Calculated properties

When hexagonal ZrPd2Ga (P6_3/mmc) is calculated with PET-MAD-S 1.6 (machine-learned potential), the shear modulus (Hill average) is 51.08 GPa, the Young's modulus (Hill average) is 137.7 GPa, the elastic constant C11 is 230.6 GPa, the elastic constant C12 is 132.6 GPa, the elastic constant C13 is 93.50 GPa and the elastic constant C33 is 254.4 GPa.

When rhombohedral MnCo3 (R-3m) is calculated with optB86b-vdW (remark: doubtful: it includes the strain energy of another functional's geometry), the energy of formation is 0.16 eV/atom.

We ran MACE-MPA-0 (machine-learned potential) on VHg (R-3m) (remark: not the ground state) and found that its lowest optical phonon at the zone centre (negative if imaginary) is 103.5 cm⁻¹.

We ran DFT-PBEsol on monoclinic AgBi2S3Cl (P2_1/m) (-2% (001) biaxial strain) and found that its hole mass (harmonic mean over directions) is 0.483 m_e, its energy relative to the unstrained cell is 4.410 meV/atom and its mean in-plane stress, positive in tension is -1.509 GPa.